First-principles data

* monoclinic Hg$_{5}$ZnS$_{4}$TeSe (Pm, No. 6), under 1 GPa: Stillinger-Weber (force field) cell volume per atom 25.6 Å³ per atom